Formula	Space group	Method	Result
Ni₂OSI₂	Pmm2, no. 25	rev-vdW-DF2	volumetric mass density 5.508 g/cm^3; mean distance to the closest neighbouring atom 2.348 angstrom; unit-cell parameter a 3.552 angstrom; cell length b 4.014 angstrom; unit cell dimension c 8.865 angstrom; average distance from the I site to its 2 nearest neighbors 3.095 angstrom
Al₃InSb₄	R3m, no. 160	DFT (PBE)	volumetric mass density 4.469 g/cm^3; mean distance to the closest neighbouring atom 2.714 angstrom; unit-cell parameter a 4.475 angstrom; unit cell dimension c 43.88 angstrom; average distance from the Sb site to its 4 nearest neighbors 2.742 angstrom
Ir₃Nb₄P₈	P-4m2, no. 115	DFT (PBE)	volumetric mass density 8.570 g/cm^3; mean distance to the closest neighbouring atom 2.484 angstrom; unit-cell parameter a 3.681 angstrom; unit cell dimension c 17.10 angstrom; first-shell ⟨d⟩ at the Ir site 2.462 angstrom
CdCaO₂	P4/mmm, no. 123	DFT (PBEsol)	volumetric mass density 5.357 g/cm^3; mean distance to the closest neighbouring atom 2.260 angstrom; unit-cell parameter a 4.261 angstrom; unit cell dimension c 3.150 angstrom; average distance from the Cd site to its 4 nearest neighbors 2.130 angstrom
Sn2TiSiO8	Cmm2	DFT (PBEsol)	volumetric mass density 5.774 g/cm^3; mean distance to the closest neighbouring atom 1.886 angstrom; unit-cell parameter a 6.463 angstrom; cell length b 6.491 angstrom; unit cell dimension c 6.051 angstrom; average distance from the Ti site to its 6 nearest neighbors 1.963 angstrom
PbGeAs₂	R3m, no. 160	PBE+D3(BJ)	volumetric mass density 5.946 g/cm^3; mean distance to the closest neighbouring atom 2.528 angstrom; unit-cell parameter a 3.978 angstrom; unit cell dimension c 26.27 angstrom; average distance from the Ge site to its 4 nearest neighbors 2.506 angstrom
SnCO₄	Cc, no. 9	DFT (PBE)	volumetric mass density 4.015 g/cm^3; mean distance to the closest neighbouring atom 1.599 angstrom; unit-cell parameter a 10.06 angstrom; cell length b 8.614 angstrom; unit cell dimension c 4.051 angstrom; conventional unit-cell parameter β 113.5 deg
CrW₃O₁₂	Pmm2, no. 25	DFT (PBEsol)	volumetric mass density 6.128 g/cm^3; mean distance to the closest neighbouring atom 1.773 angstrom; unit-cell parameter a 5.207 angstrom; cell length b 10.42 angstrom; unit cell dimension c 3.972 angstrom; average distance from the Cr site to its 5 nearest neighbors 1.744 angstrom